Calculated properties

Calculations on monoclinic barium bismuth oxide [C2/m] (+4.5% [001] uniaxial strain, lateral dimensions fixed) with DFT (r2SCAN) yield a total energy per atom referenced to zero strain of 19.87 meV per atom and an axial stress under uniaxial loading (tensile positive) of 8.559 GPa.
With PET-OMAD-S (machine-learned potential), we obtain for Ta2Co [I4/mcm] (-1.5% uniaxial strain along [110]) a total energy per atom referenced to zero strain of 1.517 meV per atom and an axial stress under uniaxial loading (tensile positive) of -2.158 GPa.
Calculations on tetragonal PtPd2Au [P4/mmm] (+1% isotropic strain within the (001) plane) with DFT-LDA (remark: doubtful) yield a total energy per atom referenced to zero strain of 1.467 meV per atom.
Calculations on tetragonal Cs2UO4 (cesium monouranate) [I4/mmm] (+0.75% isotropic strain within the (001) plane) with r2SCAN+D3(BJ) yield a total energy per atom referenced to zero strain of 1.101 meV per atom and a mean in-plane stress σ_∥ (positive = tensile) of 1.127 GPa.